DFT results

According to GGA-PBEsol, the band of the symmetric C-H stretch of CH3 bonded to O (3 modes per cell) at the reacting site after the step O-H* + Si(nPr)(OMe)3 → O-Si(OMe)3* + C3H8 on amorphous SiO₂ with a surface OH density of 4.1 nm⁻² (computational cell 1.5 nm² in area) (remark: one small patch, and a learned potential made the glass; the product may have lower forms) has an average length of the stretching bonds of 1.104 angstrom.
At the r²SCAN+rVV10 level, the band of the Si-N stretch of NH2 bonded to Si (mixed with the motion of the slab's own bonds; one mode per cell) at the reacting site after the step N-HfCl3* + N2H4 → N-HfCl2(NHNH2)* + HCl (earlier: HfCl4 binds at N-H and loses Cl as HCl) on (0001)-oriented β-Si₃N₄ with 6.0 NH₂ and 6.0 NH surface species per nm² (computational cell 1.5 nm² in area) (remark: the product may have lower forms) shows an average length of the stretching bonds of 1.705 angstrom, a k∥ (Cartesian, interatomic, along the bond) of 22.9 eV/Å² and a weight of the assigned motion in the band of 70 %.
At the GGA-PBEsol level, the band of the symmetric C-H stretch of CH2 bonded to C and N (3 modes per cell) at the reacting site after the step Si-H* + Hf(NEt2)4 → Si-Hf(NEt2)3* + HNEt2 on H-terminated Si(100)-(2×1) (one H per dimer atom) (computational cell 1.2 nm² in area) (remark: the product may have lower forms) shows an average length of the stretching bonds of 1.115 angstrom.
According to rev-vdW-DF2, the band of the antisymmetric C-H stretch of CH3 bonded to C (mixed with the antisymmetric C-H stretch of CH2 bonded to C and Zn; 3 modes per cell) at the reacting site before the step O-H* + O-ZnEt* → (O)2Zn* + C2H6 (earlier: ZnEt2 binds at O-H and loses Et as C2H6) on amorphous InGaZnO4 with 6.9 OH per nm² (1.2 nm² cell) (remark: one small patch, and a learned potential made the glass) has an average length of the stretching bonds of 1.103 angstrom.
According to rev-vdW-DF2, the band of the C-C stretch of CH bonded to two C and Ru (mixed with the bend of CH bonded to two C and Ru; the highest in wavenumber of 4 such; 4 modes per cell) at the reacting site after the step RuCp2 → C10H9Ru* + H* (RuCp2 dissociates at a C-H bond of a ring) on pristine Ru(0001) (computational cell 1.0 nm² in area) (remark: the product may have lower forms) has an average length of the stretching bonds of 1.434 angstrom.